We ran DFT-PBEsol on ZnCo₂V (P4/mmm, No. 123) and found that its V/N is 11.3 Å³ per atom.